| formula | symmetry | case | functional | result | experimental value |
|---|---|---|---|---|---|
| Ni1 Si2 | Fm-3m, cubic | - | MACE-MPA-0 (machine-learned potential) | energy of formation -0.35 eV/atom | formation enthalpy -94.2 kJ/mol, or -0.325 eV/atom (298 K) |
| Pb1 Se3 Sn1 | - | 2D form, uniaxially strained in-plane by -1.2%, normal to a shortest lattice vector | PBE | calculated band gap 0.00 eV | - |